Ru incorporated on the Si sublattice where Si-terminated CoSi2(111) meets Ti(0001) in a coincidence lattice, one solute per 0.86 nm² of interface, lattice-matched at 7:12 surface cells with a 10.9° twist, mismatch strain of -2.2% and -2.2% taken up by Ti | r2SCAN (remark: not checked against measurements; an idealized interface, with no sites tried inside the Ti; the partner has distorted; a lower, rearranged form isn't counted; the host has moments that may be an artifact; the interface was relaxed in a higher electronic state; the conductor would break within itself first) | segregation energy to the Ti free surface created by fracture, relative to a substitutional solute in bulk CoSi2 (negative if bound) 0.25 eV